Computed values

formula & symmetry & system & method & remark & result \\
\hline
CuAl2 & I4/mcm & randomly placed interstitial H atoms, 2.9 per 100 lattice sites, atoms at rest, averaged over directions & PBEsol + Kubo-Greenwood & not checked against measurements; over 15% unsure, as the sampled cells differ & residual (zero-temperature) resistivity 6.5 μΩ-cm; residual electrical resistivity normalized by defect concentration 2.3 μΩ cm per % of sites \\
gas-phase ligand exchange Pt(MeCp)(CH3)3 + AlCl3 → Pt(CH3)3Cl + Al(MeCp)Cl2 & - & - & PW6B95-D3(BJ)//ωB97X-D3(BJ) & not checked against measurements & Δ$_{r}$H(298 K) 84.0 kJ mol⁻¹ \\
a free-standing (001) film of 6 cation layers cut from tetragonal (P42/nmc) HfO2 & - & indexed on a 3.6 × 3.6 × 5.2 Å cell, with 2 H2O taken up on each face per 25 Å² cell & r2SCAN+rVV10 & not checked against measurements & bulk energy of the parent phase with respect to monoclinic P21/c bulk 127.8 meV per cation \\
Si$_{36}$O$_{75}$H$_{6}$ model of amorphous SiO$_{2}$ with a 1:6 OH-to-Si ratio & - & one CO molecule, at one cell's bottleneck, centred 2.35 Å from the nearest atom of the undisturbed glass, closest contact C to O 2.55 Å, at the transition state & r2SCAN+rVV10 & the glass is a bond-switching model; one of the path's saddles is unconfirmed, so the barrier may be too low & harmonic vibrational frequency of the guest's highest mode with the glass atoms frozen 2170 cm-1; 2nd highest guest harmonic frequency in the frozen-host approximation 290 cm-1; 3rd highest harmonic frequency of the guest (host atoms fixed) 210 cm-1; 4th highest harmonic normal-mode frequency of the gas species with the glass network fixed 140 cm-1; 5th highest harmonic normal-mode frequency of the gas species with the glass network fixed 120 cm-1 \\